AlMnNiW (F-43m, #216) / PET-OMat-S (machine-learned potential) / lowest optical phonon at the zone centre (negative if imaginary): 172.6 cm⁻¹
MgTiGa2 (P4/mmm), +1.6% uniaxial strain along [001] / DFT (r2SCAN) / lowest optical phonon at the zone centre (negative if imaginary): 146.6 cm⁻¹
CuNi4Sc (F-43m, #216), at 4 GPa / DFT (PBEsol) / lowest optical phonon at the zone centre (negative if imaginary): 116.9 cm⁻¹
FeGe3Se2Te2 (Cm, #8) / PET-OMat-S (machine-learned potential) (remark: not the ground state) / lowest optical phonon at the zone centre (negative if imaginary): 49.37 cm⁻¹
GaIn2Zr (I4/mmm, #139) / PET-OMAD-S (machine-learned potential) / lowest optical phonon at the zone centre (negative if imaginary): 86.47 cm⁻¹
FrLiSeTeZn (C2221, #20) / PET-MAD-S 1.6+D3(BJ) (machine-learned potential) / lowest optical phonon at the zone centre (negative if imaginary): 42.78 cm⁻¹
LaCoZn (P-6m2), on the lattice of LaIrZn / PET-OMat-S (machine-learned potential) / lowest optical phonon at the zone centre (negative if imaginary): 79.56 cm⁻¹
Ge2LaMnPd (I-4m2, #119), -1% biaxial strain in the (110) plane / SevenNet-0 (machine-learned potential) / lowest optical phonon at the zone centre (negative if imaginary): 55.24 cm⁻¹